First-principles data

Within r2SCAN, Mo2W2TlK2O12 (P-4m2, tetragonal) is found to have a smallest principal plasma frequency ħω_p of 4.63 eV, a ratio of the second-largest to the largest principal plasma energy of 1, an α_sol (flat surface) of 52 %, a visible light transmission (VLT) at 200 nm film thickness of 9 %, a plasmonic quality factor −ε1/ε2 at 555 nm of 0.00 and a reflectance (555 nm) of 8 %.

W7Ti2La4O27 (P321, trigonal) (wavelength: 633, thickness: 10) was studied in r2SCAN, where its smallest principal plasma frequency ħω_p equals 0.25 eV, its width of the transparency window above the lowest plasmon equals 1.57 eV, its reflectance (633 nm) equals 60 %, its plasmonic quality factor −ε1/ε2 at 633 nm equals 1.77, its perceptual lightness L* equals 53 and its red–green coordinate a* equals 43.

Within r2SCAN, Mg2Ti5N7 (C2/m) is found to have a smallest principal plasma frequency ħω_p of 2.94 eV, a ratio of the second-largest to the largest principal plasma energy of 0.93, an α_sol (flat surface) of 52 %, a visible light transmission (VLT) at 10 nm film thickness of 69 %, a plasmonic quality factor −ε1/ε2 at 633 nm of 0.00 and a reflectance (633 nm) of 20 %.

Bi2Y6O6Te (I4/mmm, tetragonal) was studied in r2SCAN, where its smallest principal plasma frequency ħω_p equals 0.01 eV, its ratio of the second-largest to the largest principal plasma energy equals 1, its α_sol (flat surface) equals 56 %, its visible light transmission (VLT) at 10 nm film thickness equals 94 %, its plasmonic quality factor −ε1/ε2 at 633 nm equals 0.00 and its reflectance (633 nm) equals 12 %.

Within r2SCAN, WLiN2 (P6_3/mmc, hexagonal) is found to have a smallest principal plasma frequency ħω_p of 2.82 eV, a ratio of the second-largest to the largest principal plasma energy of 1, an α_sol (flat surface) of 65 %, a visible light transmission (VLT) at 10 nm film thickness of 82 %, a plasmonic quality factor −ε1/ε2 at 633 nm of 0.00 and a reflectance (633 nm) of 11 %.

MgNaRbSb (P4/nmm, tetragonal) was studied in r2SCAN, where its smallest principal plasma frequency ħω_p equals 0.04 eV, its ratio of the second-largest to the largest principal plasma energy equals 1, its α_sol (flat surface) equals 67 %, its visible light transmission (VLT) at 200 nm film thickness equals 7 %, its plasmonic quality factor −ε1/ε2 at 555 nm equals 0.00 and its reflectance (555 nm) equals 26 %.

Within PBEsol, Mo2C8O2NCl4 (Amm2, orthorhombic) (wavelength: 633, thickness: 10) is found to have a smallest principal plasma frequency ħω_p of 0.11 eV, a ratio of the second-largest to the largest principal plasma energy of 0.42, a width of the transparency window above the lowest plasmon of 0.53 eV, a reflectance (633 nm) of 37 %, a plasmonic quality factor −ε1/ε2 at 633 nm of 0.00 and a perceptual lightness L* of 59.

Within r2SCAN, Bi3Ho8O8Te (C2/m, monoclinic) is found to have a smallest principal plasma frequency ħω_p of 0.24 eV, a ratio of the second-largest to the largest principal plasma energy of 0.49, an α_sol (flat surface) of 57 %, a visible light transmission (VLT) at 10 nm film thickness of 82 %, a plasmonic quality factor −ε1/ε2 at 633 nm of 0.00 and a reflectance (633 nm) of 32 %.

Within r2SCAN, TiCeN2 (Pnma, orthorhombic) (wavelength: 5000, thickness: 10) is found to have a smallest principal plasma frequency ħω_p of 1.86 eV, a ratio of the second-largest to the largest principal plasma energy of 0.93, a reflectance (5000 nm) of 76 %, a plasmonic quality factor −ε1/ε2 at 5000 nm of 0.15, a perceptual lightness L* of 64 and a red–green coordinate a* of 3.

Ba3NaO2 (Pmmn, orthorhombic) (wavelength: 633, thickness: 10) was studied in r2SCAN, where its smallest principal plasma frequency ħω_p equals 1.69 eV, its ratio of the second-largest to the largest principal plasma energy equals 0.79, its width of the transparency window above the lowest plasmon equals 0.87 eV, its reflectance (633 nm) equals 41 %, its plasmonic quality factor −ε1/ε2 at 633 nm equals 0.32 and its perceptual lightness L* equals 66.

ThBiEr2O4 (P4/mmm, tetragonal) was studied in r2SCAN, where its smallest principal plasma frequency ħω_p equals 0.09 eV, its ratio of the second-largest to the largest principal plasma energy equals 1, its α_sol (flat surface) equals 54 %, its visible light transmission (VLT) at 10 nm film thickness equals 94 %, its plasmonic quality factor −ε1/ε2 at 633 nm equals 0.00 and its reflectance (633 nm) equals 44 %.

Zr2CaN3 (P-3m1, trigonal) (wavelength: 633, thickness: 10) was studied in PBEsol, where its smallest principal plasma frequency ħω_p equals 3.01 eV, its ratio of the second-largest to the largest principal plasma energy equals 1, its width of the transparency window above the lowest plasmon equals 0.00 eV, its reflectance (633 nm) equals 14 %, its plasmonic quality factor −ε1/ε2 at 633 nm equals 0.00 and its perceptual lightness L* equals 52.